Calculated properties

Tetrakis(dimethylamido)titanium adsorbed on a full inhibitor layer of aniline (bound by aniline → C6H6N* + ½ H2; 1.9 per nm²) on Ru (0001), bare (A = 1.57 nm² per cell) was studied in r2SCAN+rVV10, where its shortest H–Ru distance between the molecule and the surface (H in the molecule, Ru in the surface) equals 2.68 Å, its Ti height of the precursor above the pristine layer's top heavy atom equals 3.2 Å and its sum of the Bader net atomic charges over the adsorbed molecule equals -0.02 e.
Within r2SCAN+rVV10, H2 adsorbed on amorphous SiO2 with 4.1 OH per nm², carrying the product of O-H* + Ru(dmpd)2 → O-Ru(dmpd)* + Hdmpd (A = 1.45 nm² per cell) (remark: one patch of a glass that a learned potential made; the precursor's own reaction is doubtful; the slab has a lower form) is found to have a shortest H–Ru distance between the molecule and the surface (H in the molecule, Ru in the surface) of 1.74 Å, a largest adsorption-induced H–H bond stretch in the molecule of 15 % and a sum of the Bader net atomic charges over the adsorbed molecule of -0.04 e.
H2 adsorbed on Si(100)-(2×1), with one H on each dimer atom, carrying the product of Si-H* + RuCpEt(CO)2 → Si-RuEt(CO)2* + CpH (1.18 nm² cell) was studied in r2SCAN+rVV10 (remark: includes a rearrangement of the surface), where its shortest H–Ru distance between the molecule and the surface (H in the molecule, Ru in the surface) equals 1.84 Å and its largest adsorption-induced H–H bond stretch in the molecule equals 10 %.
Within r2SCAN+rVV10, H2 adsorbed on β-Si3N4(0001) with 6.0 OH and 6.0 NH per nm², carrying the product of O-H* + Ru(EtCp)2 → O-Ru(EtCp)* + EtCpH (A = 1.50 nm² per cell) (remark: includes a rearrangement of the surface; the slab has a lower form) is found to have a shortest H–Ru distance between the molecule and the surface (H in the molecule, Ru in the surface) of 1.74 Å, a largest adsorption-induced H–H bond stretch in the molecule of 14 % and a sum of the Bader net atomic charges over the adsorbed molecule of -0.03 e.